DFT results

FrCeCuTe3 in Cmcm, orthorhombic by r2SCAN+rVV10 -> normalized first moment of the occupied Te 5s projected density of states about the VBM -10.40 eV, n(Te 5p) per atom summed over filled states 4.6, normalized first moment of the occupied Te 5p projected density of states about the VBM -1.88 eV
SnGeTeSe in R3m by r2SCAN+rVV10 -> B/G 2.00, compressional wave velocity 2.66 km s⁻¹, transverse sound velocity 1.46 km s⁻¹, vm 1.62 km s⁻¹, characteristic Debye temperature Θ 155 K, lower limit of lattice thermal conductivity 0.32 W/m·K
PdIrO4 in I4_1md, tetragonal by DFT-HSE06 -> calculated band gap Eg 0.14 eV
TlAgBeBr4 in P2_1/m, monoclinic by r2SCAN+rVV10 -> absolute value of eQV_zz/h at the beryllium nucleus 0.077 MHz, frequency of the uppermost Be NQR line 0.042 MHz
Li2TlPSe4 in I-42m, tetragonal by r2SCAN+rVV10 shifted to the HSE06 gap -> calculated absorption onset relative to the band gap 0.27 eV, direct absorption onset at α = 10 μm⁻¹ 3.25 eV, linear absorption coefficient (direct transitions, 589 nm) 0.00 per μm, maximum theoretical PV efficiency for a 0.5-micrometer-thick absorber (direct absorption only) 13.7 %
WPd6Cu in P4/mmm, tetragonal by DFT-r2SCAN -> elastic constant C11 330 GPa, elastic constant C12 110 GPa, elastic constant C13 173 GPa, elastic constant C33 295 GPa, elastic constant C44 127 GPa, elastic constant C66 42.3 GPa
RbCuInF6 in Imma, orthorhombic by DFT-r2SCAN -> ΔHf -2.54 eV/atom
TlAgZrTe3 in P21/m by r2SCAN+rVV10 -> normalized first moment of the occupied Zr 4d projected density of states about the VBM -2.81 eV, n(Te 5s) per atom summed over filled states 1.8, normalized first moment of the occupied Te 5s projected density of states about the VBM -11.26 eV, n(Te 5p) per atom summed over filled states 4.5, normalized first moment of the occupied Te 5p projected density of states about the VBM -2.67 eV